{"compound": "amorphous 3:2:1 indium-gallium-zinc oxide", "system": "O atom (bonded to 1 In and 2 Ga; 2.69 Å from the defect) at interstitial H (charge +1; as a hydroxyl; nearest metals Ga at 2.3 Å, Zn at 2.5 Å, Ga at 2.7 Å, In at 2.7 Å and Ga at 3.0 Å)", "method": "DFT (r2SCAN)", "remark": "not checked against measurements; a learned potential made the glass; without the cell's charged background, about 0.2 eV higher per unit of positive charge; with the core hole its sign may differ", "O 1s XPS binding energy shift (initial-state approximation) referenced to the mean of all O sites in the defect-free film [eV]": 0.51, "initial-state O 1s core-level binding energy shift relative to the same atom in the defect-free structure [eV]": 0.31}
{"compound": "AlAs:Be (F-43m, N_Be = 3.4×10²⁰ cm⁻³, 1.56% of Al sites)", "system": "neutral dopants on a regular lattice, r2SCAN cell of the dopant-free crystal, SOC off", "method": "DFT (r2SCAN)", "remark": "not checked against measurements", "valence-band shift ΔEv relative to the undoped crystal, aligned at the host cores [eV]": 0.052, "unfolded spectral weight of the valence band maximum [%]": 97, "Be share of the VB edge [%]": 0.7, "ΔEC on doping (host-core aligned) [eV]": 0.034, "spectral weight PKm(k) of the conduction band edge state [%]": 100, "fraction of the conduction band edge state on beryllium [%]": 0.4}
{"compound": "amorphous GaZnO_x (Ga/Zn = 1/5)", "system": "Zn atom (bonded to 5 O and 1 H; to 5 O without the defect; 1.71 Å from the defect) at interstitial H (charge -1; as H on metal; nearest metals Zn at 1.6 Å, Zn at 1.7 Å, Zn at 2.7 Å, Zn at 2.9 Å and Zn at 3.0 Å)", "method": "DFT (r2SCAN)", "remark": "not checked against measurements; a learned potential made the glass; usually not the lowest form at this charge; includes a lasting rearrangement of the glass; without the cell's charged background, about 0.2 eV higher per unit of positive charge; with the core hole its sign may differ", "Zn 1s XPS binding energy shift (initial-state approximation) referenced to the mean of all Zn sites in the defect-free film [eV]": -0.09, "initial-state Zn 1s core-level binding energy shift relative to the same atom in the defect-free structure [eV]": -0.02}
{"compound": "one hydrogen atom on suspended monolayer 1H-WSe2 with a single top-side selenium vacancy", "method": "HSE06-D3(BJ) on r²SCAN+rVV10 geometries", "remark": "r2SCAN+rVV10 missed the one such barrier measured; the highest hop lies on one face, not in the crossing; partly strain, at r2SCAN+rVV10's lattice constant", "activation energy for crossing the sheet downward from its landing site [eV]": 2.53, "penetration barrier from the landing site, approaching from below [eV]": 0.39, "relative energy ΔE at the permeation TS (vs. free atom) [eV]": -0.16, "transition-state energy for passing through the sheet, relative to ½ H2 [eV]": 2.10}
{"compound": "diamond cubic Si", "space_group": "Fd-3m", "system": "Au on Si's site next to interstitial vanadium (V, which isn't a vacancy), charge 0, spin 1, about C3v symmetry, nucleus: Au with 4 Si at 2.34 to 2.44 Å and 1 V at 2.58 Å, part of the defect, 2.58 Å from the atom with the most spin", "method": "r²SCAN on HSE06 geometries", "remark": "transition-metal guests' couplings missed their lab check", "¹⁹⁷Au isotropic hyperfine coupling constant [MHz]": -13.9, "axial hyperfine constant b of the ¹⁹⁷Au nucleus (where A∥ = a + 2b) [MHz]": -1.05}
{"compound": "cleavage of adsorbed SiH2Cl2 to adsorbed SiH2Cl plus adsorbed Cl on Ru/Si-terminated CsCl-type RuSi(110) precovered to 2.1 tmm per nm²", "system": "0.97 nm² cell, tmm: trimethylenemethane", "method": "optB88-vdW//rev-vdW-DF2", "remark": "the same calculation in rev-vdW-DF2 missed its lab check on clean surfaces' barriers; the barrier may be far too high, as the path may not begin at the reactant's lowest pose", "reverse Ea relative to isolated adsorbed products [eV]": 0.98, "Ea,app (from the gas-phase reactant) [eV]": -0.76, "ΔETS relative to the clean surface (gas-phase reference for both) [eV]": -0.13}
{"compound": "dissociation of AlH(CH3)2* into AlH(CH3)* and CH3* on the Al-terminated RuAl(100) slab precovered by CH3 at 6.5 per nm²", "system": "A = 1.07 nm²", "method": "r²SCAN+rVV10//rev-vdW-DF2", "remark": "the same calculation in rev-vdW-DF2 missed its lab check on clean surfaces' barriers; the layer rearranges into a higher form than its reference, and a lower one may exist", "activation energy from the adsorbed reactant [eV]": 1.19, "reverse Ea relative to isolated adsorbed products [eV]": 0.42, "Ea,app (from the gas-phase reactant) [eV]": -0.40, "ΔETS relative to the clean surface (gas-phase reference for both) [eV]": 1.03}
{"compound": "interstitial hydrogen near the interface between amorphous HfO2 and the underlying amorphous SiO2", "system": "host a-HfO2, depth from interface 1: 1.8 Å, bonded neighbors: 1 O at q = +1, 2 Hf at q = -1, Fermi level: VBM of a-HfO2, reservoir: H2 molecules", "method": "HISS", "remark": "one site in one model; the H stays a proton, with its electrons on the stack's own atoms; not converged with the cell's size; not checked against measurements", "formation energy of the 0 charge state [eV]": 1.76}
{"compound": "otherwise clean InP(110)", "system": "reaction CH3* → CH2* + H* (decomposition of an adsorbed fragment; the group's H moves to a surface P atom that is three or more bonds from its site, and its C atom bonds to a surface In atom that is two bonds from its site) at two bonded surface atoms (In-CH3 and P-H), 1.47 nm² cell", "method": "transition-state theory on RPBE//r²SCAN+rVV10", "remark": "r2SCAN+rVV10 missed its lab check on barriers", "log k (base 10, s⁻¹), 400 °C": -7.9, "log k (base 10, s⁻¹), 550 °C": -4.2, "log k (base 10, s⁻¹), 700 °C": -1.6}
{"compound": "monoclinic ZrO2", "system": "Ga replacing Zr adjacent to Ta replacing Zr (GaZr–TaZr), charge 0, atom: O with 1 Ga at 2.02 Å, 1 Ta at 2.05 Å and 1 Zr at 2.13 Å, 2.0 Å from the defect", "method": "r²SCAN ΔSCF", "remark": "such values missed their lab check", "O 1s binding energy shift with respect to the corresponding site in the pristine bulk [eV]": 0.12, "O 1s BE shift referenced to the mean over O sites in the pristine host [eV]": -0.10, "initial-state O 1s binding-energy shift with respect to the corresponding site in the pristine crystal [eV]": 0.22, "final-state relaxation contribution to the O 1s BE shift from the perfect-lattice value at the same site [eV]": -0.10}
{"compound": "GaN(0001) with 0.75 ML Cl (three per four top-layer Ga atoms)", "system": "one impact of a neutral 25 eV Ar atom, normal incidence, aimed at a point 0.1 Å from the middle of the widest gap between the top atoms, trajectory passing 0.89 Å from Ga 0.1 Å below the top and 0.96 Å from N 0.7 Å below the top, slab at 0 K", "method": "r²SCAN molecular dynamics", "remark": "not checked against measurements; one trajectory, not a mean", "number of substrate bonds left broken": 0.00}
{"compound": "Ge(100)(2×1)-H (one H atop each dimer atom) with 1.6 Cl per nm² substituted for H", "system": "reaction H(surface) + 1/2 Cl2(g) → Cl(surface) + 1/2 H2(g), cell area 1.28 nm²", "method": "RPBE//r²SCAN+rVV10", "remark": "r2SCAN+rVV10 missed its lab check on metals", "average ΔE of reaction over the coverage range from zero to the present coverage [eV]": -1.48}
{"compound": "Sn3 cluster adsorbed on clean NiAl(110)", "system": "most stable structure located, not reacted with the substrate", "method": "r²SCAN+rVV10", "remark": "this method missed its lab check", "energy released per atom when isolated adatoms aggregate into the cluster (positive if exothermic) [eV]": 0.16, "ΔE for detaching one adatom to infinite separation on the surface [eV]": 0.25, "Eb/n relative to isolated gas-phase atoms (positive = bound) [eV]": 4.03}
{"compound": "reactant complex of the gas-phase oxidative addition Rh(C2H4)(acac) + H2S → RhH(C2H4)(acac)(SH)", "system": "singlet; acac: acetylacetonate", "method": "ωB97X-D3(BJ)", "length of the S–H bond that is cleaved in the reaction [angstrom]": 1.35, "bond order (Mayer) of the S–H bond broken on going from reactants to products": 0.95, "Rh-S internuclear distance for the bond formed in going from reactants to products [angstrom]": 2.26, "bond order (Mayer) of the Rh–S bond formed on going from reactants to products": 0.72, "Rh-H internuclear distance for the bond formed in going from reactants to products [angstrom]": 2.87, "bond order (Mayer) of the Rh–H bond formed on going from reactants to products": 0.00}
{"compound": "ZnSe", "system": "In replacing Zn adjacent to interstitial H (In_Zn–H_i), charge 0, C3v symmetry, atom: the defect's H, with 1 In as neighbours", "method": "DFT (r2SCAN)", "Einstein frequency along the stiffest axis (all other atoms fixed) [1/cm]": 1512, "single-atom vibrational frequency along the axis of intermediate stiffness with all other atoms frozen [1/cm]": 683, "Einstein wavenumber along the softest principal axis (all other atoms fixed) [1/cm]": 683}
{"compound": "amorphous In-Zn oxide (In:Zn = 2:1)", "system": "O atom (bonded to 2 In and 2 Zn; 3.82 Å from the defect) at interstitial H (charge +1; as a hydroxyl; nearest metals Zn at 2.4 Å, Zn at 2.5 Å, Zn at 2.5 Å, In at 2.8 Å and Zn at 2.9 Å)", "method": "HSE06 on r²SCAN geometries", "remark": "such values missed their lab check; a learned potential made the glass", "¹⁷O C_Q [MHz]": 1.21}